According to DFT (r2SCAN), KMgN in Cmce has a net magnetic moment of 0.00 μB per atom.
According to PBE0, Ba1 C2 Ca1 O6 in #167 has a net magnetic moment of 0.00 μB per atom.
According to r2SCAN+D4, C4 O2 S4 in #14 has a net magnetic moment of 0.00 μB per atom.
According to r2SCAN+rVV10, K2MgCl4 in I4/mmm has a net magnetic moment of 0.00 μB per atom.
According to DFT (r2SCAN), Ca1 Fe2 Se4 in #66 has a net magnetic moment of 0.00 μB per atom.
According to r2SCAN+rVV10, LaH(CN₂) in #11 has a net magnetic moment of 0.00 μB per atom.
At the DFT (r2SCAN) level, Sc2Co3Si5 in Ibam (remark: the magnetic order is undecided) shows a net magnetic moment of 0.04 μB per atom.
According to DFT-PBE, H3 Rb1 Yb1 in #221 has a net magnetic moment of 0.00 μB per atom.
According to DFT (r2SCAN), C1 Re1 Sm3 in #47 (remark: 4f moments left out) has a net magnetic moment of 0.00 μB per atom.
At the DFT (r2SCAN) level, F1 Li1 Nb2 O6 Sr1 in #119 shows a net magnetic moment of 0.00 μB per atom.
At the DFT (r2SCAN) level, Ca1 Mg2 Si2 Sr1 in #31 shows a net magnetic moment of 0.00 μB per atom.
At the DFT-PBE level, CsCl-type LaBi shows a net magnetic moment of 0.00 μB per atom.